Simulation summary

When CaGeI4 (space group Cmmm) is calculated with DFT (r2SCAN), the net magnetization is 0.00 μ_B/atom.

We ran r2SCAN+rVV10 on Be2MgCaTe4 (space group I-4) and found that its net magnetization is 0.00 μ_B/atom.

When BiSnSb2 (space group R3m) is calculated with r2SCAN+rVV10, the net magnetization is 0.00 μ_B/atom.

When beta-zirconium diantimonide is calculated with DFT (r2SCAN), the net magnetization is 0.00 μ_B/atom.

We ran DFT (r2SCAN) on PtAl7F24 (space group P-1) (remark: the magnetic order is undecided) and found that its net magnetization is 0.03 μ_B/atom.

When HfScLi2N3 (space group P2/m) is calculated with DFT (r2SCAN), the net magnetization is 0.00 μ_B/atom.

When ordered Na0.875Li0.125PtAsS2 (space group P1) is calculated with rev-vdW-DF2, the net magnetization is 0.00 μ_B/atom.

When Mg3AgTlTe5 (space group P1) is calculated with r2SCAN+rVV10, the net magnetization is 0.00 μ_B/atom.